Simulation summary

crystal; space group; method; remark; bulk/shear modulus ratio; speed of sound (longitudinal) [km s⁻¹]; shear wave velocity [km s⁻¹]; mean acoustic wave velocity [km s⁻¹]; Debye temperature θD [K]; minimum lattice thermal conductivity [W/m-K]
Ba3CaSr2Te6; C2/m; r2SCAN+rVV10; -; 1.68; 3.57; 2.06; 2.29; 201; 0.37
Fe2Ni3Pd3; Pmmm; r2SCAN; metallic, and in good metals electrons carry most of the heat; 2.36; 5.54; 2.88; 3.22; 411; 1.2
F5O2Y3; Pnma; r2SCAN; -; 2.10; 5.95; 3.21; 3.59; 454; 1.2
Cu2S3Si; Fdd2; r2SCAN; -; 2.27; 5.92; 3.12; 3.49; 400; 1.0
Y4BSeS2; I-4m2; r2SCAN; metallic, and in good metals electrons carry most of the heat; 1.42; 5.89; 3.55; 3.93; 420; 0.93
SmMnB4; Pbam; r2SCAN; metallic, and in good metals electrons carry most of the heat; 0.99; 7.87; 5.16; 5.66; 777; 2.2
ordered CaMg0.5Zn4.5; R-3m; r2SCAN; metallic, and in good metals electrons carry most of the heat; 2.69; 4.20; 2.10; 2.35; 269; 0.69
AsAuTe4; C2/m; r2SCAN+rVV10; metallic, and in good metals electrons carry most of the heat; 2.99; 3.41; 1.64; 1.84; 184; 0.42
PrRuSn; Pnma; r2SCAN; metallic, and in good metals electrons carry most of the heat; 2.51; 4.20; 2.14; 2.40; 252; 0.58
HfIr2SrZr; I-4m2; r2SCAN; metallic, and in good metals electrons carry most of the heat; 3.72; 3.87; 1.72; 1.94; 204; 0.51
Bi2MgO6Sn; R3; r2SCAN; -; 2.12; 4.30; 2.31; 2.58; 324; 0.88
Ba3Cu2O5; Immm; r2SCAN; -; 2.10; 5.02; 2.71; 3.03; 356; 0.91
Cu2GeMnS2Te2; C2; r2SCAN; -; 2.49; 4.31; 2.20; 2.47; 258; 0.60
F6NiZn; R-3; r2SCAN+U; -; 1.31; 4.65; 2.86; 3.16; 422; 1.2
Pd4CuAu4; I4/mmm; r2SCAN; metallic, and in good metals electrons carry most of the heat; 4.38; 3.84; 1.61; 1.82; 216; 0.63
Ge4MnRh3Y2; P-4m2; r2SCAN; metallic, and in good metals electrons carry most of the heat; 3.32; 4.87; 2.26; 2.54; 290; 0.77
C12H12CdCl2N2; C2/c; r2SCAN+rVV10; -; 2.63; 3.41; 1.71; 1.92; 260; 0.79
CaO6PtSb; P-31c; r2SCAN; metallic, and in good metals electrons carry most of the heat; 2.22; 5.31; 2.82; 3.15; 397; 1.1
Al10Ta; Fd-3m; r2SCAN; metallic, and in good metals electrons carry most of the heat; 2.02; 6.40; 3.50; 3.90; 446; 1.1
CaCu2In2; C2/m; r2SCAN; metallic, and in good metals electrons carry most of the heat; 3.29; 3.72; 1.73; 1.95; 210; 0.52
BKMgO3; P213; r2SCAN; -; 2.38; 6.14; 3.19; 3.57; 449; 1.2
O6V2Zn; P-31m; r2SCAN; -; 2.30; 7.31; 3.84; 4.29; 593; 1.8
Cu4GaGe3La2; P-4m2; r2SCAN; metallic, and in good metals electrons carry most of the heat; 1.85; 4.80; 2.69; 2.99; 340; 0.82
CuRu6Ta5; Immm; r2SCAN; metallic, and in good metals electrons carry most of the heat; 3.12; 5.14; 2.44; 2.74; 329; 0.91